{"formula": "Mo deposition on an Mo(110) substrate by thermal ALD with sequential exposures to Mo(CH2CHCHCH2)3 and then CH3CH(CH3)OH", "case": "doses: 10 Pa for 2 s then 100 Pa for 10 s, with 5 s purges", "xc": "a mean-field microkinetic model on r2SCAN+rVV10//rev-vdW-DF2 (worse than guessing on published processes)", "remark": "this model missed its lab check; the precursor already loosens a ligand as it lands; the model has no sink for the precursor's carbon, so any that stays limits growth; no growth of Mo, with solid MoC favoured; that may be false, as this functional puts deposition too far uphill", "net Mo GPC at 100 °C [atoms/nm²]": 0.00}
{"formula": "thermal atomic layer deposition of MoSi2 from MoI4, followed by Si2Cl6 and then H2, on the Si-terminated (112) surface of tetragonal MoSi2", "case": "doses: 10 Pa for 2 s then 100 Pa for 10 s then 100 Pa for 10 s, with 5 s purges", "xc": "a mean-field microkinetic model on optB88-vdW//rev-vdW-DF2 (worse than guessing on published processes)", "remark": "this model missed its lab check; growth from the precursor alone may be false; no growth of MoSi2, with solid MoI2 favoured; that may be false, as this functional puts deposition too far uphill; not yet steady", "net Mo GPC at 100 °C [atoms/nm²]": 0.0058, "net Si GPC at 100 °C [atoms/nm²]": -0.0055, "net Mo GPC at 200 °C [atoms/nm²]": -0.0061, "net Si GPC at 200 °C [atoms/nm²]": 0.00}
{"formula": "thermal AB-cycle ALD of Mo3Si (A = MoF5, B = Si2H6) on Si-terminated Mo3Si(110)", "case": "doses: 10 Pa for 2 s then 100 Pa for 10 s, with 5 s purges", "xc": "a mean-field microkinetic model on optB88-vdW//rev-vdW-DF2 (worse than guessing on published processes)", "remark": "this model missed its lab check; growth from the precursor alone may be false; some by-products' volatility is assumed; saturation is unsure, as dense layers rebuild the surface; self-limited growth, off the film's composition; the amount may depend on the film's assumed reach; the outcome rests on a by-product's vapour pressure, which is very unsure", "net Mo GPC at 200 °C [atoms/nm²]": 17, "net Si GPC at 200 °C [atoms/nm²]": 35}